Task: estimate the r²SCAN result for an O atom (bonded to 4 In at 2.16 to 2.28 Å) in amorphous InGaZnO4 of low density (5.24 g/cm³) (defect-free, quenched sample 8) (remark: such values missed their lab check; a learned potential made the glass).
Answer: C_Q(¹⁷O) 1.68 MHz and quadrupolar asymmetry 0.58